Simulation summary

Calculations on Sr2Pt3GaSi4 in P-4m2 with TM yield a density of states within about 0.4 eV of the Fermi energy of 0.374 states/eV per atom.
With HSE06, we obtain for the (100) surface of Rb2MgCl2Br2 in I4/mmm (12.5 Å film) an ionization potential (IP) of 6.53 eV.